Simulation summary

Crystal, Symmetry, Case, Theory, Result
Mg2VO3, P-3m1, -, Boltzmann equation in r²SCAN, wave-like tunneling fraction of the lattice thermal conductivity at 300 K from the Boltzmann transport equation with r2SCAN 0.83 %; mean relative phonon linewidth at 300 K (r2SCAN) 0.6 %
Zn3BeTe4, I-42m, temperature: 300, Boltzmann equation in r²SCAN+rVV10, "average κ_lat (r2SCAN+vdW, 300 K) 16.0 W m-1 K-1; smallest principal value of the lattice thermal conductivity tensor at 300 K from the Boltzmann transport equation with r²SCAN 15.27 W m-1 K-1; max-to-min anisotropy ratio of the phonon thermal conductivity at 300 K from r²SCAN BTE calculations 1.07; mean relative phonon linewidth at 300 K (BTE, r2SCAN) 0.69 %; wave-like tunneling fraction of the lattice thermal conductivity at 300 K from the Boltzmann transport equation with r2SCAN 0.56 %"
YGa2S4, R-3m, -, r²SCAN+rVV10, mass density 3.74 g/cm3; E_compound − E_competing phases 165 meV/atom; cohesive energy per atom 4.46 eV per atom; DOS at EF 0.40 per eV per atom
face-centered cubic iridium, -, (331) face, DFT-r2SCAN, surface energy γ 2.99 J/m^2
SnV2O6, P-31m, (10-11) surface, DFT-r2SCAN, vacuum work function 5.26 eV
Sc2SbO, Pmmn, -, "Ziman's formula (on r²SCAN's electron-phonon coupling, with PBEsol's spin-orbit correction)", "phonon-limited TCR at 300 K (r2SCAN, including any SOC correction) 0.386 % per K"
ZnBe3Se4, P-43m, -, r²SCAN+rVV10, volume 18.4 Å³/atom
MgZrAl2, P4/mmm, -, DFT-r2SCAN, volume 18.3 Å³/atom